Computed values

Task: estimate the GGA-PBEsol result for CrAu2 (Pnma, orthorhombic) (at 6 GPa).
Answer: net spin moment 0.00 μB/atom

Experimentally, Fe3Al (Fm-3m) has a saturation moment per atom of 1.3 μB.
Q: What does GGA-PBEsol give for Fe3Al (Fm-3m)?
A: The net spin moment is 1.45 μB/atom.